DFT results

1. chalcopyrite lithium indium diselenide: PBE atomic volume 27.1 Å³/atom
2. TaNbN2 (P-3m1): MACE-MPA-0 (machine-learned potential) (remark: without LO-TO splitting) highest optical phonon frequency at Γ 627 cm^-1
3. HgZn3S4 (Cm): Stillinger-Weber (force field) atomic volume 21.2 Å³/atom
4. LiPS₃ (No. 12): mBJ calculated E_g^dir 2.933 eV
5. LiCuCl₂ (No. 166): PBE+D3(BJ) electron band mass 0.38 m_e
6. InGaPSb (No. 25), -2.4% biaxial strain in the (001) plane: LDA atomic volume 25.7 Å³/atom
7. tetragonal zircon bismuth vanadate (No. 141), -1.2% biaxial strain in the (001) plane: PBE E(ε) − E(0) 2.429 meV/atom, average in-plane stress (σ_xx + σ_yy)/2 (tensile > 0) -2.123 GPa
8. AlB₅N₆ (No. 155), +2% biaxial strain in the (0001) plane: LDA hole effective mass (harmonic mean over directions) 0.984 m_e